According to r2SCAN+rVV10, C34H20CaO8 (P-1) has an atomic volume of 12.8 Å3/atom. According to r²SCAN, Ba3ScIn4 (P4/mmm) has an atomic volume of 33.4 Å3/atom. According to r²SCAN, ScPd4Au3 intermetallic (I4/mmm) has an atomic volume of 16.3 Å3/atom. According to r2SCAN+rVV10, C15H14N2O (P21) has an atomic volume of 9.1 Å3/atom. At the r²SCAN level, O7SbTl3 (Cmcm) shows an atomic volume of 13.3 Å3/atom. At the r²SCAN level, La4Pd2Sn5 intermetallic (C2/m) shows an atomic volume of 27.5 Å3/atom. According to r²SCAN, La4RuAg3 intermetallic (P4/mmm) has an atomic volume of 26.3 Å3/atom. At the r²SCAN level, ordered Mg0.5Zn0.5Pd2 (C2/m) shows an atomic volume of 14.7 Å3/atom.